## monoclinic F4 Sb1 Tl1 (C2, #5)
r2SCAN meta-GGA results
bulk modulus: 19 GPa